Calculated properties

Formula, Symmetry, Case, Theory, Remark, Effective mass of electrons [m0]
Zn5CdS3Se3, "P3m1, trigonal", +1.5% shear strain between [1-100] and [11-20], DFT-PBE, -, 0.12
NbTaSc2O8, "P2, monoclinic", -, optB88-vdW, -, 1.99
SnHf2Ba3O9, "Cmmm, orthorhombic", at 10 GPa, DFT-r2SCAN, -, 0.76
Zn7MgTe8, "Pm, monoclinic", "+2.4% uniaxial strain along [100], other dimensions held", DFT-PBEsol, -, 0.09
ZnCdSe2, P3m1, +1.2% biaxial strain in the (0001) plane, DFT-r2SCAN, -, 0.10
Sc2In2Al3N7, R3m, +3% biaxial strain in the (0001) plane, DFT (LDA), -, 0.52
SnSiO4, "Ima2, orthorhombic", -, SCAN, -, 0.72
YTaBr2Cl6, P1, -0.5% uniaxial strain along [001], PBE+D3(BJ), -, 2.21
PdCs2F6, "Fm-3m, cubic", -1% uniaxial strain along [111], WC, -, 3.78
Li2AlBZrO6, "R3m, rhombohedral", -, DFT-PBE, -, 0.57
CdZrO2Br2, P4mm, at 1 GPa, PBE+D3(BJ), -, 0.39
TiHfPb2O6, "Pmm2, orthorhombic", "+2% uniaxial strain along [010], other dimensions held", DFT-PBEsol, doubtful, 1.09